DFT results

With r2SCAN+rVV10, we obtain for HfPbO4 (P-421m, #113) a cell volume per atom of 13 Å³ per atom.